Computed values

Crystal	Symmetry	System	Functional	Remark	Result
intermetallic EuSn3	P4/mmm	neutral V_Sn defect (site 2 of 2), 32-atom cell	DFT (PBEsol)	-	average DOS within approximately ±0.4 eV of the Fermi level 1.205 states/eV per atom; electron spin polarization in an energy window around EF 7.42 %; cell spin magnetic moment 0.243 Bohr magnetons; largest on-site spin moment 6.731 Bohr magnetons
Al2AsSb	P-4m2	Te_As defect, 1 in 8	DFT (PBEsol)	-	substitution energy 0.89 eV
intermetallic TiWCo6	P4/mmm	Hf_Ti defect, 1 in 4	DFT (PBE)	-	substitution energy 0.23 eV
intermetallic PdNi	R-3m	Zn_Ni defect, 1 in 16	SCAN	doubtful: it includes the strain energy of another functional's geometry	substitution energy -0.64 eV
lithium manganese arsenide (LiMnAs)	P4/nmm	(100) facet, 5.7 Å film	DFT (PBEsol)	not the ground state	average DOS within approximately ±0.2 eV of the Fermi level 0.532 states/eV per atom; electron spin polarization in an energy window around EF 11.91 %; largest on-site spin moment 2.841 Bohr magnetons
GeSi2C2Sn	P3m1	(11-20) facet, 3.5 Å film	DFT (PBEsol)	-	CBM depth below vacuum 4.17 eV
Bi2SbAs	Pm	-	PW91	doubtful: it includes the strain energy of another functional's geometry	E_mix (ref. BiSb and BiAs, both R3m) 24.26 meV/atom
Zr2TiSnN4Cl4	Fmm2	Hf_Zr defect, 1 in 6	PBE+D3(BJ)	-	cell length a 6.973 Å; unit-cell parameter b 8.103 Å; length of lattice vector c 16.11 Å; mean dopant-site bond length (CN = 4) 2.126 Å; volumetric strain based on volume per atom -0.097 %
intermetallic NbRh	P4/mmm	(110) facet, 6.0 Å film	DFT (r2SCAN)	-	average DOS within approximately ±0.2 eV of the Fermi level 1.004 states/eV per atom
lead hafnium titanium oxide (Pb3Hf2TiO9)	Cm	-	DFT (PBEsol)	doubtful	me* 1.33 m_0
Sb2Se2Te	R3m	nanosheet, 1 layer	HSE03	-	computed energy band gap 0.96 eV
gallium aluminum nitride (GaAlN2)	-	(11-20) slab, about 8 Å thick, with In for the outermost Ga	DFT (PBEsol)	-	CBM depth below vacuum 4.01 eV